{"formula": "Ba2Br5", "sg": "Ibam", "xc": "optB88-vdW", "DOS within ~0.4 eV of EF [states/eV per atom]": 0.227}
{"formula": "HfV2Rh9", "sg": "P-3m1", "case": "+0.8% biaxial strain in the (0001) plane", "xc": "r2SCAN+SOC", "DOS within ~0.4 eV of EF [states/eV per atom]": 0.695}
{"formula": "Si2SrY", "sg": "Amm2", "xc": "PBEsol", "DOS within ~0.4 eV of EF [states/eV per atom]": 0.584, "Voigt–Reuss–Hill shear modulus [GPa]": 45.40, "aggregate Young's modulus Y (VRH) [GPa]": 110.3, "highest Γ-point phonon frequency of the simulation cell [cm⁻¹]": 362.8, "enthalpy of mixing ΔH_mix from the Cmcm end members YSi and SrSi [meV atom⁻¹]": 98.49, "Voigt-Reuss-Hill Poisson ratio ν_VRH": 0.215}
{"formula": "Ag8CaSr3", "sg": "Cm", "xc": "LDA", "DOS within ~0.4 eV of EF [states/eV per atom]": 0.374, "enthalpy of mixing ΔH_mix from the Imma end members CaAg2 and SrAg2 [meV atom⁻¹]": 4.858}
{"formula": "La3Y3Bi3Te2Se", "sg": "Cm", "case": "at 2 GPa", "xc": "r2SCAN+SOC", "DOS within ~0.4 eV of EF [states/eV per atom]": 0.455}
{"formula": "Hf2S", "sg": "P-3m1", "xc": "HSE12s", "DOS within ~0.4 eV of EF [states/eV per atom]": 0.239}
{"formula": "Hg2V", "sg": "I4/mmm", "xc": "PBEsol", "DOS within ~0.4 eV of EF [states/eV per atom]": 0.775, "highest spin magnetic moment among all atomic sites [μ_B]": 0.278}
{"formula": "Pd2TaZn", "sg": "Fmmm", "xc": "PBEsol", "remark": "doubtful: it relaxed to a cell whose proportions differ from the given one's by over 8%", "DOS within ~0.4 eV of EF [states/eV per atom]": 0.751, "highest Γ-point phonon frequency of the simulation cell [cm⁻¹]": 219.5}
{"formula": "Nb6PdAu", "sg": "Pm-3", "xc": "WC", "DOS within ~0.4 eV of EF [states/eV per atom]": 1.137}
{"formula": "RhTa3W2", "sg": "P4/mmm", "xc": "r2SCAN+D3(BJ)-ATM", "DOS within ~0.4 eV of EF [states/eV per atom]": 0.617}
{"formula": "YZnIn2", "sg": "C2/m", "xc": "HSEsol+SOC", "DOS within ~0.4 eV of EF [states/eV per atom]": 0.280}
{"formula": "Si11Sn", "sg": "P3m1", "case": "in the GeSi11 lattice", "xc": "GFN1-xTB (tight binding)", "DOS within ~0.4 eV of EF [states/eV per atom]": 0.165}
{"formula": "Cu2P", "sg": "Fm-3m", "xc": "HISS", "DOS within ~0.4 eV of EF [states/eV per atom]": 0.315}
{"formula": "InN3Zr2", "sg": "C2/m", "xc": "r2SCAN+SOC", "DOS within ~0.4 eV of EF [states/eV per atom]": 0.206}
{"formula": "AlHf2N", "sg": "C2/m", "xc": "r2SCAN", "DOS within ~0.4 eV of EF [states/eV per atom]": 0.345}
{"formula": "Al9Nb2Ti", "sg": "Fmmm", "xc": "HSE06", "DOS within ~0.4 eV of EF [states/eV per atom]": 0.225}
{"formula": "Al2HfTi", "sg": "Cmmm", "xc": "LAK", "DOS within ~0.4 eV of EF [states/eV per atom]": 0.719}
{"formula": "Sc5TiW2Zn4", "sg": "I4mm", "xc": "PBEsol", "DOS within ~0.4 eV of EF [states/eV per atom]": 1.069, "highest Γ-point phonon frequency of the simulation cell [cm⁻¹]": 252.6}
{"formula": "GaGe3La2", "sg": "C2", "xc": "HSE06", "DOS within ~0.4 eV of EF [states/eV per atom]": 0.339}
{"formula": "GeLu4S4Si3", "sg": "I-42m", "xc": "r2SCAN+SOC", "DOS within ~0.4 eV of EF [states/eV per atom]": 0.241, "enthalpy of mixing ΔH_mix from the P4/nmm end members LuGeS and LuSiS [meV atom⁻¹]": 2.779}
{"formula": "Ge8Hf2LuSc", "sg": "Cm", "xc": "optB88-vdW", "DOS within ~0.4 eV of EF [states/eV per atom]": 0.322, "enthalpy of mixing ΔH_mix from the Amm2 end members ScHfGe4 and LuHfGe4 [meV atom⁻¹]": 2.670}
{"formula": "Zn2CdGe3As6", "sg": "C2", "xc": "PBEsol", "DOS within ~0.4 eV of EF [states/eV per atom]": 0.134}
{"formula": "As5In6Sb", "sg": "Cm", "xc": "BEEF-vdW", "DOS within ~0.4 eV of EF [states/eV per atom]": 0.120}
{"formula": "AuAgSn4", "sg": "P4/mmm", "xc": "r2SCAN+SOC", "DOS within ~0.4 eV of EF [states/eV per atom]": 0.437}
{"formula": "B4Hf3Zr", "sg": "Cm", "xc": "r2SCAN+SOC", "DOS within ~0.4 eV of EF [states/eV per atom]": 0.507}
{"formula": "AlCo2NiPtSi", "sg": "I212121", "case": "under biaxial strain of -1.5% in the (100) plane", "xc": "r2SCAN", "DOS within ~0.4 eV of EF [states/eV per atom]": 0.817, "strain energy per atom [meV atom⁻¹]": 5.289, "average in-plane stress (tensile positive) [GPa]": -4.268}
{"formula": "Nb2O12Sc5", "sg": "C2/m", "xc": "OFR2", "DOS within ~0.4 eV of EF [states/eV per atom]": 0.064}
{"formula": "S3Sn2", "sg": "C2/m", "xc": "HSE12s", "DOS within ~0.4 eV of EF [states/eV per atom]": 0.258}
{"formula": "AlInTe2", "sg": "C2/m", "xc": "HSEsol", "DOS within ~0.4 eV of EF [states/eV per atom]": 0.178}
{"formula": "GaIn2Sc3", "sg": "P4/mmm", "xc": "LDA", "DOS within ~0.4 eV of EF [states/eV per atom]": 0.869}
{"formula": "C6TiV2Zr3", "sg": "P3m1", "xc": "optPBE-vdW", "DOS within ~0.4 eV of EF [states/eV per atom]": 0.372}
{"formula": "Ag3Y6Al2In", "sg": "Immm", "case": "on the lattice of Mg3Y6Al2In", "xc": "rev-vdW-DF2", "DOS within ~0.4 eV of EF [states/eV per atom]": 0.791}